DFT results

Zr5GeN8 [I-4] | PBEsol (remark: doubtful: the cell and its end members may not have kept one structure) | energy relative to the composition-weighted average of Zr₃N₄ and Ge₃N₄ in their I4̄3d forms: 162.6 meV/atom